Simulation summary

Within r2SCAN, the nitrogen interstitial neighboring a native carbon interstitial in 4H-SiC (No. 186) (lowest-energy structure taken separately for each charge) (remark: not checked against measurements) is found to have an E(+/−) - E_VBM of 2.22 eV, a shift per unit pressure of the (+1/-1) defect level measured from the valence band edge, ET − EV of 3 meV/GPa and a pressure coefficient of EC − ε(+1/-1) of -1 meV/GPa. Within PBEsol with a finer k-mesh on r2SCAN+rVV10 geometries, a wurtzite Al0.67Sc0.33N(0001) capacitor with short-circuited Pt(111) electrodes (8 cation planes thick, ordered alloy with zigzag chains of the rarer cation, fcc Pt strained to fit the film, abrupt single-domain model, with Sc in place of all the outermost cations at its top interface) (remark: not checked against measurements) is found to have a ΔE (Pup state minus P_down state) of -0.60 J/m². the first transition state in the aqueous oxidation of the Si-Si bond of Si(OH)3-Si(OH)3 (a cluster model of silicon) by H2O2 (3 further explicit waters, etchant at 1 mol/L, multistep oxidation; at this point: Si-O forms and H transfer) was studied in ωB97M-V/SMD//B3LYP-D4, where its Si–Si(leaving group) Wiberg bond index equals 0.80, its IAO charge on the central Si atom equals 1.42 e, its leaving Si atom charge (IAO) equals 1.43 e and its Wiberg bond index of the forming Si–O bond equals 0.32. the reaction Rh(cod)(Cp)* + O* → Rh(cod)* + cyclo[CH(O)CHCHCHCH]* on Rh(211) (cod: 1,5-cyclooctadiene) was studied in harmonic transition-state theory on RPBE//rev-vdW-DF2 (remark: an adsorbate's ring lies on the surface, and has nearly left its metal; only an estimate, as no saddle converged), where its log10(kf/s⁻¹) at 200 °C, per site at unit coverages equals -0.9, its log10(kf/s⁻¹) at 300 °C, per site at unit coverages equals 1.4 and its log10(kf/s⁻¹) at 400 °C, per site at unit coverages equals 3.1. Pt dissolved in orthorhombic Mo2C (No. 60) (chemical-potential range limited by precipitation of the pure elements or by vacancies forming spontaneously, without other compounds as competing phases) was studied in optB86b-vdW on r2SCAN geometries (remark: the same calculation in r2SCAN missed its lab check), where its Q (V_Mo mechanism, equilibrium, Mo-rich, from the most stable site) equals 5.07 eV and its equilibrium activation energy Q for diffusion via Mo vacancies in the C-rich limit, measured from its lowest-energy site equals 4.79 eV. Li on W's site in amorphous Ru46W28N26 (mean over sites) was studied in r2SCAN (remark: not checked against measurements; a learned potential made the glass; only 2 sites gave a value), where its energy of substitution with Li and W chemical potentials taken from the bulk elements equals 0.22 eV. Within PBEsol ΔSCF on r2SCAN+rVV10 geometries, a surface Ti atom (bonded to 5 O, and to O of the adsorbate; 1.0 Å below the adsorbate-free surface's top heavy atom) beside the adsorbed product of the step MeOH → OMe* + H* (MeOH dissociates at a bond to H) on bare rutile TiO2(110) (coverage 0.87 per nm²) (remark: its calibration, in a metal, may not carry over; the product may have lower forms; less sure, as electrons probably drifted into a level that the hole pulls down; less sure for a transition metal in a compound) is found to have a Ti 2p3/2 core ionization energy (relative to the vacuum level of the surface with no adsorbate, calibrated using one experimental peak) of 463.39 eV. Within r2SCAN, an O atom (bonded to 4 In; 2.94 Å from the defect) at an O vacancy (charge +2; the missing O was bonded to 2 In and 2 Zn; nearest metals Zn at 2.1 Å, In at 2.2 Å, In at 2.6 Å, Zn at 2.8 Å and Zn at 3.1 Å) in amorphous In-Ga-Zn oxide (In:Ga:Zn = 5:1:6) (remark: not checked against measurements; a learned potential made the glass; without the cell's charged background, about 0.2 eV higher per unit of positive charge; with the core hole its sign may differ) is found to have an initial-state O 1s core-level binding energy shift relative to the O average in the defect-free film of 0.62 eV and a ΔEB(O 1s, initial state) with respect to the same site in the defect-free cell of 0.46 eV. the gas-phase dissociative ionization e⁻ + CoCp(vtms) → CoCp + SiMe3(vinyl)⁺ + 2 e⁻ (vtms: vinyltrimethylsilane) was studied in ωB97M-V//ωB97X-D3(BJ) (remark: not checked against measurements), where its minimum energy thermochemically required for the reaction at 0 K equals 10.95 eV. A Ga atom (neighbours O at 1.84, 1.84 and 1.90 Å; nearest metal Ga at 2.73 Å; 2.52 Å from the defect) with the most spin in its sphere at an O vacancy (charge +1; the missing O was bonded to 3 Ga; nearest metals Ga at 2.1 Å, Ga at 2.5 Å, Ga at 2.6 Å, Zn at 2.7 Å and Ga at 3.5 Å) in amorphous In-Ga-Zn oxide (In:Ga:Zn = 1:3:2) was studied in r2SCAN (remark: not checked against measurements; a learned potential made the glass; this method's Ga and In couplings were 30 to 70% too small in two measured radicals; the isotropic part lacks core polarization; this form is never the stable one in HSE06), where its isotropic component of the ⁶⁹Ga hyperfine coupling tensor equals 1953 MHz, its smallest-magnitude principal value of the ⁶⁹Ga hyperfine tensor equals 1886 MHz, its ⁶⁹Ga hyperfine tensor eigenvalue of second-largest magnitude equals 1889 MHz and its largest-magnitude principal value of the ⁶⁹Ga hyperfine tensor equals 2083 MHz. Within PBEsol, Si impurity at the bcc-W Σ11(113)[1-10] STGB (one solute per 1.00 nm² of boundary area) (remark: the same calculation in r2SCAN missed its lab check) is found to have a segregation energy at the most stable site, relative to a substitutional site in bulk W (negative = favorable segregation) of -1.71 eV. Within optB88-vdW//rev-vdW-DF2, the reaction ScCp3* → ScCp2* + (Cp)* on Al/Sc-terminated Al3Sc(111) precovered with 2.5 (Cp) per nm² (supercell area of 2.03 nm²) (remark: the same calculation in rev-vdW-DF2 missed its lab check on clean surfaces' barriers; any barrier to entering the layer is left out; only an estimate, as no saddle converged) is found to have an apparent activation barrier, referenced to the gas-phase reactant of -0.43 eV. The bound F–vacancy pair, with the vacancy on the Hf site, in cubic HfC (No. 225) (F surrounded by 5 Hf and 1 C, with matrix C pushed off the regular sites) was studied in RPBE on rescaled r2SCAN geometries (remark: not checked against measurements; the lone vacancy reconstructs, with host C displaced off the lattice sites), where its binding energy of interstitial fluorine to the vacancy excluding ZPE (positive for attraction) equals 5.15 eV and its Eb(F–vacancy) for interstitial F (positive = bound, incl. r²SCAN ZPE) equals 5.16 eV. CH3CH(CH3)NCH2 adsorbed on Al-terminated NiAl(100) was studied in RPBE//rev-vdW-DF2 (remark: the same calculation in rev-vdW-DF2 missed its lab check on binding energies), where its harmonic free energy of adsorption at 10 Pa and 200 °C equals -0.27 eV, its harmonic free energy of adsorption at 10 Pa and 300 °C equals 0.01 eV and its harmonic free energy of adsorption at 10 Pa and 400 °C equals 0.29 eV. A surface O atom (bonded to 2 H and Ga; donating an H bond to O; 0.2 Å below the adsorbate-free surface's top heavy atom) beside reacted HCOOH (split into CHO2 (on Ga) and H (on O)) on hydroxylated β-Ga2O3(010), with 5.8 terminal OH and 5.8 bridging OH per nm² (coverage 0.73 per nm²) was studied in r2SCAN on r2SCAN+rVV10 geometries (remark: other products may be lower), where its Bader charge on O in the ground state equals -1.32 e and its final-state Bader charge of O, including the core-hole charge equals -0.97 e. The 12 O atoms (those within 4 Å of the defect) at interstitial H (charge -1; as H on metal; nearest metals In at 1.8 Å, Zn at 1.9 Å, Zn at 2.5 Å, Zn at 3.0 Å and Zn at 3.0 Å) in In-Ga-Zn oxide (amorphous, 1:3:6 metal atomic ratio) was studied in r2SCAN (remark: not checked against measurements; a learned potential made the glass; usually not the lowest form at this charge; without the cell's charged background, about 0.2 eV higher per unit of positive charge), where its average initial-state O 1s core-level binding energy shift relative to the same atoms in the defect-free structure equals -0.15 eV. gaseous CoS (name: cobalt monosulfide) was studied in binary-encounter-Bethe (BEB) theory on G0W0 levels//ωB97X-D3(BJ) (remark: not checked against measurements), where its total electron-impact ionization cross section at 10 eV equals 0.380 Å², its total electron-impact ionization cross section at 12 eV equals 1.21 Å², its total electron-impact ionization cross section at 15 eV equals 2.49 Å², its total electron-impact ionization cross section at 20 eV equals 4.12 Å², its total electron-impact ionization cross section at 30 eV equals 6.27 Å² and its total electron-impact ionization cross section at 50 eV equals 7.88 Å². Within r2SCAN+rVV10, interstitial Mn in Ge4Se3S (P-1) (an ordered alloy) is found to have a shortest Mn–S bond length, q = +2 of 2.36 Å, a shortest Mn–S bond length, q = +1 of 2.28 Å and a shortest Mn–S bond length, q = 0 of 2.23 Å. Within r2SCAN+rVV10, wurtzite BeO with 8.33% Mg on the cation sublattice (stress-free, single Be44Mg4O48 special quasirandom structure, lowest-barrier path found without constraints for polarization reversal in 48 formula units) is found to have a volume per cation at the transition state of 14.63 Å3, a c/a ratio at the transition state of 1.635 and a computed Eg (at the transition state) of 7.30 eV. an O vacancy decorated with H and F near the interface of amorphous Al2O3 on amorphous InGaZnO4 (at a depth of 5.1 Å in amorphous Al2O3 from interface 1) was studied in r2SCAN (remark: one site in one model; shallow levels aren't counted), where its most stable charge state over the full EF range of the a-InGaZnO4 bandgap equals 2 e. Within r2SCAN+rVV10, the reaction O-Ni(iPr-amd)* + H2O + H2O → O-Ni(OH)* + HiPr-amd + H2O (co-reactant's ligand exchange; following O-H* + Ni(iPr-amd)2 → O-Ni(iPr-amd)* + HiPr-amd; the grafted Ni is bonded to one O and one OH of the surface; iPr-amd = N,N'-diisopropylacetamidinato) on α-cristobalite SiO2(101) with 4.9 single silanols per nm² (1.63 nm² cell) (remark: the reference surface isn't in its lowest form; the reference surface relaxed to a lower form) is found to have a transition-state interatomic distance of the Ni–N bond broken in the reaction, larger of two values of 2.11 Å and a lower bound on the imaginary frequency of the transition state of 1040 cm^-1. polar orthorhombic (Pca21) ZrO2 (+2% biaxially strained (101) film, homogeneous polarization reversal along the T-phase path) was studied in r2SCAN+rVV10, where its volume per cation at the transition state equals 34.48 Å3 and its computed Eg (at the transition state) equals 4.55 eV. gaseous IrH(PF3)4 (p = 10 Pa, p(N2) = 100 Pa) was studied in unimolecular rate theory on ωB97M-V//PBE0-D3(BJ) (remark: this method missed its lab check on main-group rates), where its lg(k_upper / s⁻¹) at 200 °C, one-step unimolecular decomposition, sum over channels equals 1.5. An In atom (with a share of the trapped electrons; neighbours O at 2.23, 2.27, 2.32, 2.35 and 2.39 Å; nearest metal In at 2.86 Å; 1.78 Å from the defect) at an O vacancy with one H 3.2 Å away (charge -1; as H on metal; the missing O was bonded to 4 In; the metals nearest to the vacant site are In at 1.8 Å, In at 1.8 Å, In at 2.4 Å, In at 3.8 Å and In at 3.8 Å) in amorphous ternary oxide containing indium and gallium in a mole ratio of 3 to 1 was studied in r2SCAN ΔSCF (remark: not checked against measurements; a learned potential made the glass; metals trap two of the electrons, and in HSE06 such forms are almost never as stable as charge +1; without the cell's charged background, about 0.2 eV higher per unit of positive charge), where its In 3d XPS binding energy shift vs. the mean over In atoms in the defect-free film equals -0.21 eV.